Calculations on the (10-11) surface of Mg3Pd3Zn2 (space group R3m) (sites: 1) with RPA, on RPBE's structures yield an O adsorption energy (RPA) of -1.03 eV, a RPA adsorption energy of OH of -1.31 eV and a RPA adsorption energy of O relative to that of OH of 0.28 eV. Calculations on SbTe2Se6 (space group P-1) with r²SCAN+rVV10 yield a cell volume per atom of 31 Å³/atom. With r2SCAN meta-GGA, we obtain for the fluorine interstitial (F_i) in Hf8C4N (space group R-3m) an Eb of one added F atom of 4.15 eV, an effective volume of one added fluorine atom of 2.5 Å^3 and a change in total magnetic moment of the cell on adding one F atom of 0.00 Bohr magnetons. Calculations on La15YMo8O48 (space group Cm) with HSE06 hybrid DFT yield a formation energy of -2.9 eV/atom.